Simulation summary

crystal & space group & system & functional & result \\
\hline
α-cristobalite BeF2 (001) & - & 5.0 Å thick film & HSE06 & surface energy per unit area 0.72 J/m2 \\
Ta2NbRu & Fm-3m, cubic & - & LDA & density of states within about 0.4 eV of the Fermi energy 0.645 states/eV per atom \\